r²SCAN run on an O vacancy near the interface of nitrided SiO2 on the polar faces of 4H-SiC, 2.3 Å into the amorphous SiO2 from interface 2, the C face, (000-1), of 4H-SiC against nitrided SiO2, at a site bonded to 2 Si (remark: one site in one model; a metastable level in HSE06; not converged with the cell's size; the same calculation in HSE06 missed its lab check) finished: +2/+1 trap level above the valence band edge of 4H-SiC = 0.97 eV